DFT results

* YLuO3 [#62], ε_biax = +1.5% in the (001) plane: HSE06 theoretical E_g^dir 6.019 eV
* Ga4SiO4 [#82]: SCAN+rVV10 theoretical E_g^dir 1.771 eV
* BaZnO2 [#152]: PBEsol0 theoretical E_g^dir 4.740 eV
* Sn5S2Se3 [#139], lattice fixed to that of Pb5S2Se3: HSE06 theoretical E_g^dir 0.255 eV